1. α-PtO2 (space group P-3m1): r2SCAN + SOC SOC-induced valence-band spin splitting 0.00 meV, spin-splitting parameter α of the valence band 0.00 eV Å, energy separation of the spin-split conduction bands 0.00 meV, spin-splitting parameter α of the conduction band 0.00 eV Å
2. rhombohedral NaIn2NpBr6 (space group R3): r2SCAN+U n(In 5s) per atom summed over filled states 2.0, centroid of the occupied In 5s PDOS (E_VBM = 0) -2.46 eV, n(In 5p) per atom summed over filled states 0.7, n(Np 6d) per atom summed over filled states 1.7, n(Np 5f) per atom summed over filled states 4.2, centroid of the occupied Np 5f PDOS (E_VBM = 0) -0.34 eV
3. orthorhombic K2PtO2 (space group Immm): r2SCAN meta-GGA size of the O NMR quadrupolar coupling CQ 5.95 MHz, highest O NQR frequency 1.64 MHz
4. Fr2RbAsCl6 (space group Fm-3m): r2SCAN+rVV10 electron band mass 0.80 mₑ
5. monoclinic Fr2SiTe3 (space group C2/m): r2SCAN+rVV10 Bader partial charge averaged over Fr sites 0.78 e, Bader partial charge averaged over Si sites 0.95 e, Bader partial charge averaged over Te sites -0.84 e
6. triclinic V2(PO4)(P2O7) (space group P-1): r2SCAN+U computed minimum direct band gap 0.29 eV
7. tetragonal Cu2MgSnTe4 (space group P-42m): r2SCAN+rVV10 C11 64.9 GPa, C12 41.8 GPa, C13 41.7 GPa, C33 67.7 GPa, C44 24.7 GPa, C66 27.2 GPa
8. Hg3TiO2F6 (space group R-3m): r2SCAN+rVV10 shifted to the HSE06 gap computed absorption edge offset above Eg 1.60 eV, E_onset (direct absorption, α = 10/μm) 5.02 eV, direct absorption coefficient at 589 nm 0.00 per μm, ideal solar conversion efficiency of a 0.5 micron thick PV cell without phonon-assisted absorption 0.2 %
9. monoclinic AgSc(SeO4)2 (space group C2/m): r2SCAN meta-GGA C11 65.1 GPa, C12 41.1 GPa, C13 23.6 GPa, C22 141 GPa, C23 39.5 GPa, C33 44.7 GPa
10. monoclinic C11H14O5 (space group P21): r2SCAN+rVV10 distance between the nearest hydrogen and oxygen atoms 0.97 Å, distance between the nearest carbon and hydrogen atoms 1.08 Å, distance between the nearest carbon and oxygen atoms 1.22 Å, NN C–C separation 1.39 Å
11. orthorhombic La2BiInO7 (space group Imma): r2SCAN meta-GGA shear modulus 71.6 GPa, Young's modulus (Y) 185 GPa, Poisson ratio 0.30, ρ_calc 7.28 g/cm3, modulus of hydrostatic compression 151 GPa, universal anisotropic index 0.01
12. tetragonal Ba2AuGa3Al4 (space group P-4m2): r2SCAN meta-GGA Fermi-level density of states g(EF) in the presence of SOC 0.38 per eV per atom
13. Sr2CuAu3Sn4 (space group P-4m2): r2SCAN meta-GGA bandwidth of hyperbolic dispersion 0.00 eV, mean interband ε″ (800–2500 nm) 24
14. monoclinic Re2SCl8 (space group C2/m): r2SCAN+rVV10 n(Re 5d) per atom summed over filled states 5.1, centroid of the occupied Re 5d PDOS (E_VBM = 0) -4.11 eV, n(S 3p) per atom summed over filled states 3.9, centroid of the occupied S 3p PDOS (E_VBM = 0) -4.78 eV, n(Cl 3p) per atom summed over filled states 5.3, centroid of the occupied Cl 3p PDOS (E_VBM = 0) -3.30 eV
15. trigonal PaPuVO6 (space group P-31c): r2SCAN meta-GGA m(Pa) 0.06 Bohr magnetons, m(Pu) 3.86 Bohr magnetons, m(V) 1.31 Bohr magnetons
16. monoclinic C8H8O14P2Sn4 (space group P21/c): r2SCAN+rVV10 electric field gradient (EFG) Vzz at phosphorus nuclei -2.86 ×10²¹ V/m², η of the EFG at P 0.17
17. MnIrPd6 (space group Fm-3m): r2SCAN meta-GGA absorptive part of the interband relative permittivity at 0.5 eV 158, absorptive part of the interband relative permittivity at 0.75 eV 61, absorptive part of the interband relative permittivity at 1 eV 35, absorptive part of the interband relative permittivity at 1.25 eV 27, absorptive part of the interband relative permittivity at 1.5 eV 20, absorptive part of the interband relative permittivity at 2 eV 15
18. monoclinic YVF7 (space group P21/c): HSE06 hybrid DFT computed minimum direct band gap 3.35 eV
19. monoclinic Ba5Sb5As2 (space group C2/m): r2SCAN+rVV10 distance between the nearest antimony and arsenic atoms 2.71 Å, NN Sb–Sb separation 3.07 Å, distance between the nearest barium and arsenic atoms 3.41 Å, distance between the nearest barium and antimony atoms 3.46 Å
20. orthorhombic BaSrPdO3 (space group Imm2): r2SCAN meta-GGA distance between the nearest palladium and oxygen atoms 2.03 Å, distance between the nearest strontium and oxygen atoms 2.53 Å, distance between the nearest barium and oxygen atoms 2.59 Å
21. orthorhombic BaZnSb2 (space group Pnma): r2SCAN+rVV10 Fermi-level density of states g(EF) in the presence of SOC 0.09 per eV per atom
22. monoclinic Y4SiAsTe2 (space group P2/m): r2SCAN+rVV10 absorptive part of the interband relative permittivity at 0.5 eV 0.83, absorptive part of the interband relative permittivity at 0.75 eV 0.28, absorptive part of the interband relative permittivity at 1 eV 0.48, absorptive part of the interband relative permittivity at 1.25 eV 2.4, absorptive part of the interband relative permittivity at 1.5 eV 6.7, absorptive part of the interband relative permittivity at 2 eV 9.0
23. monoclinic SrTeF6 (space group C2/m): r2SCAN meta-GGA ρ_calc 4.37 g/cm3
24. hexagonal Ti4GeC2S (space group P-6m2): r2SCAN meta-GGA shear modulus 126 GPa, Young's modulus (Y) 304 GPa, Poisson ratio 0.21, ρ_calc 5.15 g/cm3, modulus of hydrostatic compression 173 GPa, universal anisotropic index 0.05
25. monoclinic AgRhSe4 (space group P2/m): r2SCAN meta-GGA C44 34.7 GPa, C55 23.0 GPa, C66 39.4 GPa, C15 4.3 GPa, C25 -15.4 GPa, C35 -5.2 GPa
26. hexagonal DyPdSb (space group P63mc): r2SCAN meta-GGA Fermi-level density of states g(EF) in the presence of SOC 0.07 per eV per atom
27. Li2La3AmSb2O12 (space group P1): r2SCAN meta-GGA distance between the nearest antimony and oxygen atoms 1.98 Å, distance between the nearest lithium and oxygen atoms 2.08 Å, distance between the nearest americium and oxygen atoms 2.34 Å, distance between the nearest lanthanum and oxygen atoms 2.41 Å
28. orthorhombic AgPtPS2 (space group Cmc21): r2SCAN meta-GGA distance between the nearest phosphorus and sulfur atoms 2.10 Å, distance between the nearest platinum and phosphorus atoms 2.38 Å, distance between the nearest silver and sulfur atoms 2.43 Å
29. rhombohedral ordered Rb0.5Li0.5SrI3 (space group R3): r2SCAN+rVV10 formation energy -1.74 eV atom⁻¹
30. monoclinic K2PbBi2O6 (space group C2/m): r2SCAN meta-GGA V/N 18.8 Å3/atom
31. rhombohedral La3Pt8Bi (space group R3m): r2SCAN meta-GGA ρλ figure of merit along the worst transport axis 37.0 ×10⁻¹⁶ Ω m²
32. orthorhombic Y3Au4Al4 (space group Immm): r2SCAN meta-GGA V/N 20.0 Å3/atom